r2SCAN with HSE06 band edges predicts that the point defect S(N) in orthorhombic YSi₃N₅ (P2₁2₁2₁, #19) (4a (0.18, 0.7, 0.7)) has a FWHM at 300 K of the luminescence from hole capture by a centre of charge -1 of 0.69 eV.
r2SCAN+rVV10 with HSE06 band edges gives the point defect Sn(Ti) in ilmenite-type TiSnO₃ (at the allowed chemical potentials that minimize its formation energy) a formation energy for EF in the middle of the band gap of 0.66 eV.
r2SCAN with HSE06 band edges gives the point defect Fe(Be) in wurtzite BeTe (P6₃mc, #186) a number of unpaired electrons in the +1 charge state of 5, a number of unpaired electrons in the 0 charge state of 4 and a number of unpaired electrons in the -1 charge state of 3.
DD-RSH-CAM predicts that the point defect Va(O) in ferroelectric orthorhombic ZrO₂ (4a (0.13, 0.43, 0.36)) (remark: further charges may be stable) has a ZPL (h⁺ capture at q = +1) of 4.30 eV, a reorganization energy for hole capture by the q = +1 defect of 1.13 eV, a mean energy of the phonons coupled to hole capture by a centre of charge +1 of 55 meV, a lower-bound estimate of the Huang–Rhys parameter S for hole trapping in charge state +1 of 20.6, a classical barrier ΔEb for non-radiative hole capture in the +1 charge state of 2.22 eV and a free-to-bound emission peak (radiative hole capture, initial q = +1) of 3.17 eV.
r2SCAN+rVV10 with HSE06 band edges gives Sr on Ag's site in BaAgTeF (P4/nmm) (in the growth that favours it most) an E_f(q = +1, EF = E_VBM) of 1.32 eV, an E_f(q = -1, EF = E_VBM) of 5.50 eV, an E_f(q = -2, EF = E_VBM) of 8.19 eV and an E_f(q = -3, EF = E_VBM) of 10.84 eV.
r2SCAN with HSE06 band edges predicts that the point defect As(S) in monoclinic Ca₂P₂S₆ (P2₁/c, #14) (Wyck. 4e, frac. coords 0.27 0.69 0.95, defect's lowest-energy growth limit) has an E_f(q = +3, EF = E_VBM) of -0.73 eV, an E_f(q = +2, EF = E_VBM) of -0.30 eV, an E_f(q = +1, EF = E_VBM) of 0.28 eV, an E_f(q = 0, EF = E_VBM) of 1.75 eV and an E_f(q = -1, EF = E_VBM) of 3.57 eV.
DFT-r2SCAN predicts that the (001) surface of orthorhombic LaInO3 (Pnma) (ending in 2 O over O) has a displacement of surface oxygen atoms away from the middle of the slab of -0.28 Å.
DFT-r2SCAN predicts that a (001) slab of orthorhombic TaRhP (Pnma, #62) (top layer Rh, then P) has a WF of 4.51 eV.
r2SCAN with HSE06 band edges predicts that the point defect Cr(Ga) in monoclinic RbGaCr₂O₈ (C2/m, #12) (reservoirs: phases into which the host would decompose) (remark: further charges may be stable) has an E_f(q = +3, EF = E_VBM) of -1.22 eV, an E_f(q = +2, EF = E_VBM) of -1.72 eV, an E_f(q = +1, EF = E_VBM) of -1.41 eV, an E_f(q = 0, EF = E_VBM) of -0.06 eV and an E_f(q = -1, EF = E_VBM) of 3.90 eV.
DFT-HSE06 predicts that a (0001) slab of rhombohedral Bi₂SnTe₄ (R3̄m, #166) (top layer Te, then Bi, from the bulk band edges) has an electron affinity (EA) of 4.29 eV.
DFT-r2SCAN predicts that a (100) slab of tetragonal Sc₂CuAl (P4/mmm, #123) (top layer a half-occupied layer of CuAl, then 2 Sc) has a WF of 3.88 eV.
r2SCAN+rVV10 with HSE06 band edges predicts that the point defect Va(P) in monoclinic MgPSeS₂ (C2/m, #12) has a FWHM at 300 K of the luminescence from hole capture by a centre of charge -1 of 0.52 eV.
DFT-HSE06 gives Te on Cd's site in CdZnTe2 (I-42d) a (2+/+) thermodynamic transition level above the valence band edge of 0.12 eV, a (2+/+) thermodynamic transition level below the conduction band edge of 1.76 eV, a (+/0) thermodynamic transition level above the valence band edge of 0.43 eV, a (+/0) thermodynamic transition level below the conduction band edge of 1.45 eV, a (0/−) thermodynamic transition level above the valence band edge of 1.49 eV and a (0/−) thermodynamic transition level below the conduction band edge of 0.39 eV.
DFT-r2SCAN gives a (101̄0) slab of NiAs-type AlP (P6₃/mmc, #194) (top layer P, then 2 Al) a WF of 5.92 eV.
DFT-r2SCAN predicts that a random alloy of ZrN₀.₇₆₇C₀.₂₃₃ (Fm3̄m, #225) has a volume of 12.3 Å³ per atom.
DFT-r2SCAN gives stannite Cu₂ZnSnS₄ a Cu–S nearest-neighbor distance of 2.30 Å, a Zn–S nearest-neighbor distance of 2.35 Å and a Sn–S nearest-neighbor distance of 2.44 Å.